AgNiSr3 in C2/m, (010) facet, 8.2-Å-thick slab by r2SCAN (remark: doubtful: the cells may differ in a second way, such as a distortion that only some of them made, so their differences needn't come from the stated change) -> surface energy 0.5 J/m²
Se2TeZn3 in I-4m2, (100) facet, 8.2-Å-thick slab by r2SCAN -> surface energy 0.4 J/m²
ScNi2P2 in I4/mmm, (100) surface, 3.7 Å film by r²SCAN+rVV10 -> surface energy 1.9 J/m²
CoSb2Y in P4/nmm, (100) facet, 8.5-Å-thick slab by PBEsol -> surface energy 1.1 J/m²
Sc2N in R-3m, (11-20) surface, 4.8 Å film by r2SCAN -> surface energy 1.8 J/m²
BeCdSe2 in Pmn21, (100) surface, 5.8 Å film by PBEsol -> surface energy 0.4 J/m²
MgZr in P4/nmm, (001) surface, 9.5 Å film by HSE06 (remark: doubtful: it includes the strain energy of another functional's geometry) -> surface energy 0.9 J/m²
CaRb2S4Zn2 in C2/m, (010) facet, 4.0-Å-thick slab by PBEsol -> surface energy 0.4 J/m²
Pd2AuZn in Fm-3m, (110) surface, 11.0 Å film by PET-OMat-S (machine-learned potential) -> surface energy 1.0 J/m²
C2Ge5Si3 in Imm2, (010) facet, 3.6-Å-thick slab by LDA (remark: doubtful: it includes the strain energy of another functional's geometry) -> surface energy 0.9 J/m²
AlAu2Sr2 in Fdd2, (100) facet, 5.4-Å-thick slab by HSEsol (remark: doubtful: it includes the strain energy of another functional's geometry) -> surface energy 0.8 J/m²
Ir2RhSc4 in R-3m, (0001) facet, 14.6-Å-thick slab by PET-OMAD-S (machine-learned potential) -> surface energy 1.1 J/m²
NbTi in I4/mmm, (110) facet, 14.7-Å-thick slab by PBEsol -> surface energy 2.1 J/m²
Pt3Ti in I4/mmm, (100) facet, 3.9-Å-thick slab by PBEsol -> surface energy 2.5 J/m²
Pb2SeTe in Pmn21, (100) facet, 4.5-Å-thick slab by HSE06 -> surface energy 0.2 J/m²
Al2MoO6 in P42/mnm, (100) facet, 9.0-Å-thick slab by MACE-MPA-0+D3(BJ) (machine-learned potential) -> surface energy 1.2 J/m²
BiO2 in C2/c, (110) surface, 10.7 Å film by SevenNet-l3i5 (machine-learned potential) -> surface energy 0.8 J/m²
Cu2FePt in P4mm, (110) facet, 9.5-Å-thick slab by r2SCAN (remark: doubtful: it includes the strain energy of another functional's geometry) -> surface energy 1.9 J/m²
FeNi6 in I4/mmm, (100) facet, 6.1-Å-thick slab by MACE-MPA-0 (machine-learned potential) -> surface energy 2.8 J/m²
Co3Ni3Cu in P63/m, (10-10) surface, 11.3 Å film by LDA (remark: doubtful: it includes the strain energy of another functional's geometry) -> surface energy 3.3 J/m²
ScZrN2 in R-3m, (11-20) surface, 9.6 Å film by r2SCAN -> surface energy 3.0 J/m²
CoAsO4 in Imma, (110) surface, 4.0 Å film by PBEsol -> surface energy 0.9 J/m²
post-perovskite calcium stannate, (110) facet, 12.0-Å-thick slab by PET-OMAD-S (machine-learned potential) -> surface energy 1.5 J/m²
cesium hydride in P63/mmc, (10-10) facet, 11.2-Å-thick slab by PET-OMAD-S+D3(BJ) (machine-learned potential) -> surface energy 0.3 J/m²
NbO4Rh in I41md, (110) facet, 11.9-Å-thick slab by PBEsol -> surface energy 1.3 J/m²
AuCaGa2Pd in P4/nmm, (100) facet, 6.3-Å-thick slab by HSE06 (remark: doubtful: it includes the strain energy of another functional's geometry) -> surface energy 1.0 J/m²
RhRu3 in Imm2, (100) facet, 8.1-Å-thick slab by HSEsol (remark: doubtful: it includes the strain energy of another functional's geometry) -> surface energy 3.8 J/m²
half-Heusler GaLiSi, (110) facet, 22.6-Å-thick slab by PBEsol -> surface energy 0.9 J/m²
C2P2Ti3V in P3m1, (11-20) facet, 4.7-Å-thick slab by PBEsol -> surface energy 2.7 J/m²
NbPt4Pd2 in C2/m, (110) surface, 10.7 Å film by HSE12 (remark: doubtful: it includes the strain energy of another functional's geometry) -> surface energy 2.0 J/m²
Al6CuRu2 in C2/m, (100) facet, 4.2-Å-thick slab by r2SCAN -> surface energy 1.6 J/m²
Co2MoSi3Ti3 in Amm2, (010) facet, 5.4-Å-thick slab by optPBE-vdW (remark: doubtful: it includes the strain energy of another functional's geometry) -> surface energy 2.6 J/m²